zinc blende InP, V_In center, charge -2, spin 1/2, about C3v symmetry, nucleus: P with 3 In at 2.56 Å, with the most spin; hybrid DFT (HSE06) (remark: the isotropic part lacks core polarization); ³¹P principal hyperfine coupling constant (smallest in magnitude) 81.4 MHz; middle principal phosphorus-31 HFC value by magnitude 81.4 MHz; ³¹P A-tensor principal component of greatest magnitude 794 MHz
alpha-quartz SiO2, P_Si center, charge 0, spin 1/2, about C2 symmetry, nucleus: P with 4 O at 1.59 to 1.67 Å, part of the defect and with the most spin; hybrid DFT (HSE06) (remark: this charge is never the stable one; the isotropic part lacks core polarization); ³¹P principal hyperfine coupling constant (smallest in magnitude) 2984 MHz; middle principal phosphorus-31 HFC value by magnitude 3024 MHz; ³¹P A-tensor principal component of greatest magnitude 3417 MHz
3C-GaP, H_i center, charge 0, spin 1/2, about C3v symmetry, nucleus: P with 4 Ga at 2.35 to 2.36 Å, 4.52 Å from the atom with the most spin, mean of 6 alike; hybrid DFT (HSE06) (remark: this charge is never the stable one; the isotropic part lacks core polarization); ³¹P principal hyperfine coupling constant (smallest in magnitude) 9.90 MHz; middle principal phosphorus-31 HFC value by magnitude 10.2 MHz; ³¹P A-tensor principal component of greatest magnitude 16.3 MHz